Simulation summary

Within HSE06 on r2SCAN geometries, a Zn atom (bonded to 4 O at 1.90 to 2.22 Å) in amorphous InGaZnO4 of low density (5.24 g/cm³) (defect-free, quenched sample 7) (remark: such values missed their lab check; a learned potential made the glass) is found to have a QCC C_Q for Zn-67 of 30.9 MHz.
Within transition-state theory on rev-vdW-DF2//r2SCAN+rVV10, the reaction O-SiHCl2* + H2O + H2O → O-SiHCl(OH)* + HCl + H2O (co-reactant's ligand exchange; following O-H* + SiHCl3 → O-SiHCl2* + HCl; the grafted Si is bonded to one O of the surface) on hydroxylated α-cristobalite SiO2(101) with 4.9 single silanols per nm² (1.63 nm² cell) (remark: r2SCAN+rVV10 missed its lab check on barriers; a higher saddle may lie on the way; the products lie above the transition state) is found to have a log10 k_ads→TS (k in s⁻¹) at 100 °C of 4.5, a log10 k_ads→TS (k in s⁻¹) at 200 °C of 6.1, a log10 k_ads→TS (k in s⁻¹) at 300 °C of 7.0 and a log10 k_ads→TS (k in s⁻¹) at 400 °C of 7.7.